Computed values

Formula  Space group  Method  Result
Sm<sub>2</sub>Co<sub>5</sub>Ga<sub>2</sub>  R-3m  DFT-r2SCAN  shear modulus of elasticity 51 GPa; Young's modulus 132 GPa
MnBO<sub>3</sub>  C2/c  DFT-HSE06  maximum local magnetic moment 3.32 μ_B; saturation magnetization 0.00 T; energy gain of the FM state over the most stable alternative spin configuration -11 meV per magnetic atom